First-principles data

We ran WC on triclinic AlGa5As4Sb2 [P1] (remark: doubtful: it includes the strain energy of another functional's geometry) and found that its enthalpy of formation is -0.25 eV per atom. We ran rev-vdW-DF2 on an isolated sheet of trigonal PbBrI [P3m1] (2 layers) and found that its mean nearest-neighbour (NN) spacing is 3.125 Å, its distance between the outermost atomic planes is 10.29 Å and its mean interlayer d-spacing is 6.704 Å. When the (010) surface of CaF2 [Pnma] (7.1 Å film) is calculated with HSE06@PBE, the valence band maximum below the vacuum level is 9.66 eV. Measurements on CaF2 (Fm-3m) find an ionisation energy of 11.96 eV (printed as work function, counted from valence band top). When the (010) surface of TiGeSi [Fdd2] (4.3 Å film) is calculated with GGA-PBEsol, the surface formation energy is 1.77 J/m2. When bismuth at the selenium position (BiSe) (site 4 of 5) in a sheet of Sn3SSe5 (1 in 15) is calculated with GGA-PBEsol, the substitution energy E_sub is 1.71 eV. When an isolated sheet of hexagonal InGaSSe [P63mc] (1 layer) is calculated with DFT-LDA (remark: doubtful), the E_vac − E_CBM is 4.11 eV. When an isolated sheet of monoclinic CdGeI4 [Pm] (3 layers) is calculated with HSE06@PBE, the E_vac − E_CBM is 3.65 eV. When a neutral nickel vacancy defect (VNi) in B20 NiSi (32-atom cell, Ni-rich) is calculated with GGA-PBEsol, the formation energy is 1.20 eV. When the (11-20) surface of rhombohedral CuAl3 [R-3m] (8.5 Å film) is calculated with DFT-LDA, the workfunction is 4.17 eV. We ran PBEsol+U on the (001) surface of monoclinic NaMnF4 [P21/c] (8.4 Å film) (remark: doubtful: it includes the strain energy of another functional's geometry) and found that its surface formation energy is 0.38 J/m2. We ran MACE-MPA-0 (machine-learned potential) on Sr4Hf2ZrSnO12 [P2/m] and found that its atomic volume is 14.0 Å³ per atom. We ran PBE+SOC on cubic perovskite SrZrO3 and found that its calculated bandgap energy is 3.29 eV. We ran GGA-PBE on the (11-20) surface of rhombohedral RbKCl2 [R-3m] (11.3 Å film) (remark: doubtful: it includes the strain energy of another functional's geometry) and found that its surface formation energy is 0.31 J/m2. When Al3GaTeSe3 [Cm] is calculated with DFT-LDA (remark: doubtful: it includes the strain energy of another functional's geometry), the enthalpy of formation is -0.56 eV per atom. When a neutral tin vacancy defect (VSn) (next to 2 S and 4 Se) in a sheet of TaSn2S3Se3 (27-atom cell, from the pure elements) is calculated with GGA-PBE, the formation energy is 2.24 eV. We ran GGA-PBEsol on tin at the zirconium position (SnZr) (site 1 of 2) in orthorhombic HfZr3O8 [Amm2] (1 in 6) (remark: doubtful: it includes the strain energy of another functional's geometry) and found that its substitution energy E_sub is 5.71 eV.